## Cl1 In1 Se1 (R3m)
r2SCAN+rVV10 results
holes' distance to the next band at their edge: 0.00 eV
electrons' least distance to the next band, among the states near their edge: 2.88 eV
holes' least distance to the next band, among the states near their edge: 0.00 eV
mean mass of the heavier carrier: 1.08 mₑ

## Bi1 I2 Li1 O1 (P4/nmm)
r2SCAN, averaged at 300 K results
mean hole mass: 0.77 mₑ

## Ga4 Mo3 O16 Zn4 (P63mc)
r²SCAN results
calculated band gap: 1.94 eV

## B2 Cd1 O6 Zr1 (R32)
r2SCAN+rVV10 results
volume: 11.0 Å³ per atom

## H2 La1 Rh6 Y1 (Fm-3m)
linear response in PBEsol results
electron-phonon coupling λ: 0.42

## Cr1 Li1 S2 (P-3m1)
r²SCAN results
density: 3.25 g/cm³
energy above competing phases: -79 meV/atom
cohesive energy: 4.04 eV/atom
experimental value: density = 3.26 g/cm³ (ordered NiAs type, X-ray density, X-ray diffraction)

## Be1 Ge1 Sr1 (P63/mmc)
PBEsol with the coupling to phonons results
Sommerfeld coefficient γ: 2.38 mJ/(mol K²)

## In4 O9 Sc2 (P-3c1)
r²SCAN results
density-of-states mass of the electrons: 0.32 mₑ
electron mass in the lightest direction: 0.32 mₑ
electron mass in the heaviest direction: 0.36 mₑ
electrons' distance to the next band at their edge: 1.14 eV
density-of-states mass of the holes: 2.99 mₑ
hole mass in the lightest direction: 1.98 mₑ

## NH4GaF4 (I4/mcm)
HSE06+D3 results
volume: 8.8 Å³ per atom

## Ba2LuBiO6 (R-3)
HSE results
calculated least direct gap: 3.75 eV
density: 8.13 g/cm³
energy above competing phases: -90 meV/atom

## Hf1 Ni2 Sb1 (P63/mmc)
r²SCAN results
plasma energy in r2SCAN: 3.39 eV
resistivity at 300 K of a square wire 8 nm wide in r2SCAN: 53.0 μΩ cm
phonon-limited resistivity at 77 K by Ziman's formula in r2SCAN: 8.39 μΩ cm
rise of the phonon-limited resistivity with temperature at 300 K in r2SCAN: 0.35 % per K
Drude lifetime of the electrons at 300 K in r2SCAN: 8.9 fs
ratio of the highest to the lowest resistivity by direction: 3.05

## Li2BaGe (Pmmn)
r2SCAN+rVV10 results
density: 3.76 g/cm³
energy above competing phases: -19 meV/atom
cohesive energy: 2.86 eV/atom
states at Fermi level: 0.08 per eV per atom